Simulation summary

Q: What does PBEsol on HSE06 geometries give for vanadium (V, which isn't a vacancy) on Si's site next to a vacancy of Si in 4H-SiC (P63mc) (4H polytype, charge -1, spin 1, on the hexagonal site of Si and the quasi-cubic site of Si, about Cs symmetry)?
A: The sum of C atomic spin populations is 1.86 electrons, the sum of Si atomic spin populations is 0.16 electrons and the sum of V atomic spin populations is -0.02 electrons.